First-principles data

- monoclinic HfO₂(001) after amination, with bridging NH₂ (3.8 per nm²) and bridging OH (3.8 per nm²), recoil ejection of Hf(NH2) from the surface, collective outward surface-normal recoil of 14.65 eV on Hf(NH₂) with its co-shared ligands, 5 Hf-O and 1 N-Hf substrate bonds, Hf 2.15 Å below the highest atom, 1.06 nm² cell, 0 K, one trajectory, ejecta = kicked atoms and ligands that came along, less those that separated: r2SCAN molecular dynamics (remark: may be off, as the trajectory didn't conserve energy well) kinetic energy of the departing fragment along the normal (at 14.8 fs) 12.34 eV, kinetic energy of the departing fragment along the normal (at 29.8 fs) 9.66 eV, kinetic energy of the departing fragment along the normal (at 46.3 fs) 7.39 eV, kinetic energy of the departing fragment along the normal (at 65.8 fs) 5.17 eV, kinetic energy of the departing fragment along the normal (at 92.8 fs) 2.53 eV, kinetic energy of the departing fragment along the normal (at 128.8 fs) 1.37 eV
- copper (110) (clean starting surface, added chlorine coverage 11.2 nm⁻²), recoil ejection of Cu from the surface, kick along the outward normal to the Cu atom, which has 3 Cu-Cu and 3 Cu-Cl bonds to the surface and lies 0.84 Å below the highest atom, 0.72 nm² cell at 0 K, one trajectory after a recoil of 4.862 eV, the departing fragment being the kicked atoms with any ligands that hung on them, less any that have broken away: r2SCAN molecular dynamics kinetic energy of the departing fragment along the normal (at 155.77 fs) 0.91 eV, kinetic energy of the departing fragment along the normal (at 200.43 fs) 0.07 eV, kinetic energy of the departing fragment along the normal (at 262.94 fs) 0.25 eV
- aluminum (111) (clean starting surface, added bromine coverage 10.9 nm⁻²), recoil ejection of AlBr2 from the surface, centre-of-mass kick of 1.834 eV on AlBr₂ along the outward normal, anchored by 2 Al-Br bonds, Al 2.06 Å under the highest atom, 0.83 nm² cell, 0 K, one trajectory, fragment defined as the kicked atoms plus attached ligands, excluding any that came off: r2SCAN molecular dynamics (remark: may be off, as the trajectory didn't conserve energy well) kinetic energy of the departing fragment along the normal (at 1441.51 fs) 0.14 eV, kinetic energy of the departing fragment along the normal (at 1558.38 fs) 0.16 eV